First-principles data

Ti₂GaC (R-3m) | DFT (LDA) | electronic density of states near the Fermi level (within about 0.2 eV): 0.365 states/eV per atom | mean magnitude of the group velocity on the Fermi surface: 4.108 10⁵ m/s
SnSi₅C₄Ge₂ (Pmm2), neutral missing C atom (site 1 of 4), calculated in a cell of 48 atoms | DFT (PBEsol) | electronic density of states near the Fermi level (within about 0.4 eV): 0.113 states/eV per atom
LaAgAsF, (100) film, about 8 Å thick (on the ordered crystal's own axes), with Br for the outermost F | DFT (r2SCAN) | electron affinity: 4.20 eV
Al4GaN3As2 (P1) | MS-PBEl | average electron effective mass: 0.31 mₑ
epsilon-dititanium nitride (P4₂/mnm), (001) facet, thickness t = 6.0 Å | DFT (r2SCAN) | mean NN distance: 1.974 Å | geometric slab thickness excluding atomic radii: 4.475 Å | min. internuclear distance: 1.885 Å
Cd₃Zn₂Te₄Se (Cm) | WC | V/N: 30.7 Å3/atom
K₂TeI₄ (I4/mmm) | DFT (r2SCAN) | formation energy per atom: -1.15 eV/atom
Pd3As (P1), P substituting for As, 1 in 8 | DFT (PBEsol) | ΔE_sub: -0.51 eV